Simulation summary

r²SCAN+rVV10 predicts that one In atom on free-standing monolayer 1H-MoS2 with O in place of both S atoms of one column (where it lands) (remark: the spin state depends on the k-mesh) has a Hirshfeld-partitioned spin magnetization on In of 0.00 μB and a total magnetic moment of 1 μB.